We ran PBEsol on HSE06 geometries on N on O's site next to N on O's site in alpha-Al2O3 in R-3c (charge -1, spin 1/2, about C1 symmetry, nucleus: Al with 5 O at 1.87 to 1.98 Å and 1 N at 1.99 Å, 4.58 Å from the atom with the most spin) (remark: the isotropic part lacks core polarization) and found that its ²⁷Al isotropic hyperfine coupling constant is 59.0 MHz and its axial hyperfine coupling constant b of ²⁷Al with A∥ = a + 2b is 6.34 MHz.
When O on N's site next to a vacancy of Al in wurtzite AlN in P63mc (charge -1, spin 1/2, about C1 symmetry, nucleus: Al with 4 N at 1.87 to 1.90 Å, 1.87 Å from the atom with the most spin) is calculated with r²SCAN on HSE06 geometries (remark: the isotropic part lacks core polarization), the ²⁷Al isotropic hyperfine coupling constant is -27.7 MHz and the axial hyperfine coupling constant b of ²⁷Al with A∥ = a + 2b is 0.71 MHz.